Zr3TaC4 [Pm-3m, #221]
functional: G₀W₀@r2SCAN
excited-electron lifetime at 2 eV from one-shot GW: 10.4 fs
λ_IMFP of electrons at an energy of 2 eV (G0W0): 7.8 nm
λ_IMFP of electrons at an energy of 5 eV (G0W0): 1.2 nm
G0W0 hole lifetime at 2 eV: 16.5 fs
hole IMFP at 2 eV (G0W0): 12.0 nm

NaCaNi2H6 [Fm-3m, #225]
functional: GGA-PBEsol
cell volume per atom: 8.0 Å3/atom

Ba6CoIn2Ta3O18 [R-3m, #166]
functional: r2SCAN+rVV10
cell volume per atom: 14.2 Å3/atom

Ag6SF2 [P-31c, #163], NSP calculation
functional: r²SCAN
calculated density: 7.87 g/cc